Computed values

We ran r2SCAN on V4Fe2Si5 (Ibam, orthorhombic) and found that its maximum phonon frequency is 557 cm-1, its average phonon frequency ⟨ω⟩ is 282 cm-1, its Debye temperature from the mean phonon frequency is 542 K, its largest phonon DOS gap is 0 cm-1, its zero-point energy correction is 52.5 meV per atom and its constant-volume specific heat capacity at 298 K is 0.510 J/(g K).